Task: estimate the r²SCAN+rVV10 result for a free-standing ZrO2 slab (parent phase: polar orthorhombic Pca21, orientation: (100), cation layers: 6) (P ∥ c, 1 × (O → 2 Cl) per face, 26 Å² cell) (remark: not checked against measurements; the bare film is only metastable).
Answer: energy change from the bare film (per O replaced by 2 Cl, taking up HCl and giving off H2O, negative if favorable) -1.185 eV and change in ionisation energy from the bare film (from the bulk band edge, mean of both faces) 0.76 eV